| crystal | space group | system | theory | remark | result |
|---|---|---|---|---|---|
| La3AgSnS7 | P63 | at 300 K | r2SCAN meta-GGA | - | frequency below which phonons contribute 50% of κL 37 cm^-1; frequency below which phonons contribute 90% of κL 74 cm^-1 |
| Cu2MgSiTeSe3 | Cm | - | r2SCAN meta-GGA | - | pressure coefficient dω/dp of the highest optical phonon 6.5 cm-1/GPa; Grüneisen parameter of the highest-frequency mode 1.02; γ_min for phonon modes with ω ≥ 50 cm-1 -2.1; bulk modulus 62 GPa |
| BiCuW2O8 | P-1 | holes | HSE06 + SOC | - | peak relaxation-time-normalized power factor at 300 K 9.4 ×10¹⁰ W/(m K² s); peak relaxation-time-normalized power factor at 600 K 13 ×10¹⁰ W/(m K² s); peak relaxation-time-normalized power factor at 900 K 12 ×10¹⁰ W/(m K² s) |
| Sc1 Zr2 | #63 | - | r2SCAN meta-GGA | - | lattice vibrational free energy at 50 K 27 meV/atom; lattice vibrational free energy at 100 K 23 meV/atom; lattice vibrational free energy at 200 K 3 meV/atom; lattice vibrational free energy at 298 K -29 meV/atom; lattice vibrational free energy at 600 K -170 meV/atom; lattice vibrational free energy at 1000 K -416 meV/atom |
| Cr1 F6 Nb1 | #2 | - | r²SCAN+U | - | gravimetric heat capacity at constant volume (298 K) 0.648 J g⁻¹ K⁻¹ |
| Fe2 Mn3 Si3 | #193 | - | r2SCAN meta-GGA | - | highest lattice vibrational frequency 429 cm^-1; average phonon frequency ⟨ω⟩ 256 cm^-1; ΘD from the first moment of the phonon DOS 491 K; maximum phonon gap 14 cm^-1; phonon zero-point energy EZP 47.6 meV/atom; gravimetric heat capacity at constant volume (298 K) 0.482 J g⁻¹ K⁻¹ |
| MgSb2O4 | P42/mbc | at 600 K | r2SCAN meta-GGA | - | lattice thermal conductivity 2.2 W/m-K; phonon thermal conductivity of the isotopically pure crystal 2.2 W/m-K; lattice thermal conductivity at a grain size of 100 nm 1.9 W/m-K; lattice thermal diffusivity 0.86 mm²/s; volumetric heat capacity at constant volume 2.51 MJ/(m³ K); heat-capacity-weighted mean anharmonic linewidth relative to frequency (%) 4.1 |
| As2 Ba1 Zn2 | #70 | - | r²SCAN+rVV10 | - | average on-site IFC (Ba) 54 N/m; average on-site IFC (Zn) 81 N/m; average on-site IFC (As) 117 N/m |
| wurtzite InAs | P63mc | - | r²SCAN+rVV10 | - | root mean square atomic displacement (In, ∥ c, 298 K) 0.110 angstrom; root mean square atomic displacement (In, ⊥ c, 298 K) 0.113 angstrom; root mean square atomic displacement (As, ∥ c, 298 K) 0.099 angstrom; root mean square atomic displacement (As, ⊥ c, 298 K) 0.105 angstrom |
| Sb2 Te3 | #12 | electron carriers | r²SCAN + SOC | The undoped crystal's own electrons and holes change the coefficient by 10 μV/K or more up to 10¹⁹ per cm³ at 600 K and up to 10²⁰ at 900 K, and the second set's often at heavier doping and lower temperature too. Those values hang on the gap, and on giving electrons and holes the same relaxation time. r2SCAN usually makes a gap too narrow. HSE06 gives these bands a gap of 0.38 eV | 900 K Seebeck coefficient when doped to 1e+18 carriers per cubic centimeter -52 μV K⁻¹; 900 K Seebeck coefficient when doped to 1e+19 carriers per cubic centimeter -115 μV K⁻¹; 900 K Seebeck coefficient when doped to 1e+20 carriers per cubic centimeter -177 μV K⁻¹; 900 K Seebeck coefficient when doped to 1e+21 carriers per cubic centimeter -68 μV K⁻¹ |
| kesterite-type Ag2ZnGeS4 | - | - | r2SCAN meta-GGA | - | root mean square atomic displacement (S, ∥ c, 298 K) 0.127 angstrom; root mean square atomic displacement (S, ⊥ c, 298 K) 0.113 angstrom |
| F12 Fe1 Ta2 | #2 | - | r²SCAN+U+rVV10 | - | ΔEf -3.31 eV per atom |
| Ba1 Mn1 O8 S2 | #148 | for T = 600 K | r²SCAN+U | - | frequency below which phonons contribute 50% of κL 52 cm^-1; frequency below which phonons contribute 90% of κL 158 cm^-1 |
| As1 Hf1 S1 | #71 | - | r2SCAN meta-GGA | - | plasma energy ħω_p along a 3.1 eV; ħω_p,b 1.1 eV; plasma energy along the c axis 0.85 eV |
| Ba1 Se4 Y2 | #62 | - | r²SCAN+rVV10 | - | percentage change in lattice constant a for a volume change of 1% 0.42; axial strain εb (%) at a volume strain of 1% 0.30; relative change in cell parameter c (%) for a relative volume change of 1% 0.28 |
| Co1 Fe1 Mn6 | #123 | - | r2SCAN meta-GGA | - | Mn phonon band center 196 cm^-1; Fe phonon band center 205 cm^-1; Co phonon band center 201 cm^-1 |
| Pd(SeO3)2 | P21/c | at 600 K | r2SCAN meta-GGA | - | frequency below which phonons contribute 50% of κL 50 cm^-1; frequency below which phonons contribute 90% of κL 138 cm^-1 |
| HgZn3Se4 | Pmn21 | - | r²SCAN+rVV10 | - | volume 23.9 Å³/atom |
| β-TeO2 | #61 | for T = 300 K | r²SCAN+rVV10 | - | cubic force at classical thermal amplitudes (% of harmonic) 15; percent 4-phonon contribution to τ⁻¹ of heat-carrying phonons 9; coherences' conductivity κC as a percentage of total lattice thermal conductivity 6 |
| La2 O3 | #167 | electron carriers | r²SCAN + SOC | - | 900 K Seebeck coefficient when doped to 1e+18 carriers per cubic centimeter -638 μV K⁻¹; 900 K Seebeck coefficient when doped to 1e+19 carriers per cubic centimeter -442 μV K⁻¹; 900 K Seebeck coefficient when doped to 1e+20 carriers per cubic centimeter -258 μV K⁻¹; 900 K Seebeck coefficient when doped to 1e+21 carriers per cubic centimeter -140 μV K⁻¹ |
| B3 ZnO | - | hole-type charge carriers | r²SCAN + SOC | The undoped crystal's own electrons and holes change the coefficient by 10 μV/K or more up to 10¹⁸ per cm³ at 900 K, and the second set's often at heavier doping and lower temperature too. Those values hang on the gap, and on giving electrons and holes the same relaxation time. r2SCAN usually makes a gap too narrow. HSE06 gives these bands a gap of 2.39 eV | 900 K Seebeck coefficient when doped to 1e+18 carriers per cubic centimeter 740 μV K⁻¹; 900 K Seebeck coefficient when doped to 1e+19 carriers per cubic centimeter 616 μV K⁻¹; 900 K Seebeck coefficient when doped to 1e+20 carriers per cubic centimeter 419 μV K⁻¹; 900 K Seebeck coefficient when doped to 1e+21 carriers per cubic centimeter 228 μV K⁻¹ |
| Ag4 Cd1 S7 Si2 | #9 | - | r2SCAN meta-GGA | - | single-crystal elastic constant C11 74.8 GPa; single-crystal elastic constant C12 36.9 GPa; single-crystal elastic constant C13 47.5 GPa; single-crystal elastic constant C22 65.2 GPa; single-crystal elastic constant C23 41.3 GPa; single-crystal elastic constant C33 82.7 GPa |
| Ag1 Ga1 Sn1 Te4 | #82 | - | r²SCAN and r²SCAN+rVV10 | - | static εr 13.0 |
| Fr2LiCeBr6 | Fm-3m | - | r²SCAN+U | - | Fr phonon band center 33 cm^-1; Li phonon band center 184 cm^-1; Ce phonon band center 114 cm^-1; Br phonon band center 80 cm^-1 |